Computed values

Crystal & Space group & Method & Remark & ω$_{max}$(Γ) [1/cm] \\
\hline
GaAl$_{4}$N$_{5}$ & R$\bar{3}$m & r2SCAN meta-GGA & without LO-TO splitting & 858 \\